1. (010) 180° domain wall in orthorhombic Pca21 HfO₂, no reversal of the tetragonal pattern, polar layers displaced by half a cell, a strained 0% and b strained -3% in the plane normal to the polar axis: PBEsol (remark: not checked against measurements) domain-wall energy 463.3 mJ/m², Eb for whole-wall migration by one step, oxygen staying within its cation tetrahedron 92.3 mJ/m², polarization step across the wall, oxygen staying in its cation tetrahedron 119.1 μC cm⁻²
2. (100) 180° domain wall in orthorhombic Pca21 Hf₀.₅Zr₀.₅O₂, with the tetragonal pattern reversed and the polar layers in register, cations ordered in planes that alternate along c, at -2% biaxial strain across the polar axis: r2SCAN+rVV10 (remark: not checked against measurements) domain-wall energy 159.7 mJ/m², collective domain-wall motion barrier (one step, O crossing the cation plane) 48.9 mJ/m², field that removes the barrier for the whole wall to move at 0 K (with oxygen crossing the cation plane) 3.9 MV/cm, polarization difference across the wall, with oxygen crossing the cation plane 131.5 μC cm⁻², expansion perpendicular to the domain wall -5 pm
3. the 180° domain wall on (010) in polar orthorhombic (Pca21) ZrO2, with the tetragonal pattern kept and the polar layers in register, strained across the polar axis by 0% along a and -1.5% along b: r2SCAN (remark: not checked against measurements) domain-wall energy 339.8 mJ/m², Eb for whole-wall migration by one step, oxygen staying within its cation tetrahedron 12.3 mJ/m², polarization step across the wall, oxygen staying in its cation tetrahedron 109.1 μC cm⁻²
4. 180° polarization domain wall on (213̄0) in wurtzite-structure AlN, IDB* inversion domain boundary, kinks every 2½ unit cells, wall step by motion of these kinks, biaxial strain of +1% normal to the c axis: LDA on r2SCAN+rVV10 geometries (remark: not checked against measurements) domain-wall energy 286.7 mJ/m², domain-wall sideways-motion barrier per unit area (entire wall advancing one step) 172.4 mJ/m²
5. the 180° domain wall on (10-10) in wurtzite Al0.583Ga0.417N, the zigzag inversion boundary IDB*, one random arrangement of 216 sites: PBEsol on r2SCAN+rVV10 geometries (remark: not checked against measurements) domain-wall energy 288 mJ/m², mean barrier for uniform one-step translation of the domain wall without kinks or nuclei 524 mJ/m²